Computed values

h-TbInO3
functional: PBE0
heat of formation: -2.7 eV atom⁻¹

Zn2PN3 in Cmc21, orthorhombic
functional: HSE06+D3
heat of formation: -0.6 eV atom⁻¹

alpha-VIr in Cmmm, orthorhombic
functional: revPBE
heat of formation: -0.5 eV atom⁻¹

enargite-type Cu3PS4
functional: BEEF-vdW
heat of formation: -0.3 eV atom⁻¹

Au2HfAl in Fm-3m
functional: r²SCAN+D3
heat of formation: -0.5 eV atom⁻¹

TiBr2 in P-3m1, trigonal
functional: rVV10
heat of formation: -1.1 eV atom⁻¹
lab value: formation enthalpy = -398 kJ/mol (CdI2 type)

Li2EuGeS4 in I-42m
functional: r²SCANh
heat of formation: -1.4 eV atom⁻¹

RbCuZrSe3 in Cmcm, orthorhombic
functional: BLYP
heat of formation: -1.2 eV atom⁻¹

ErSi2 in P6/mmm
functional: PBE+D3
heat of formation: -0.6 eV atom⁻¹

NaInSe2 in R-3m, rhombohedral
functional: DFT-LDA
heat of formation: -0.8 eV atom⁻¹

LiBH4 in Pnma
functional: DFT-LDA
heat of formation: -0.4 eV atom⁻¹
lab value: formation enthalpy = -184.7 kJ/mol, or -0.319 eV/atom (298 K)

BaTm2ZnO5 in Pnma, orthorhombic
functional: revPBE
heat of formation: -2.7 eV atom⁻¹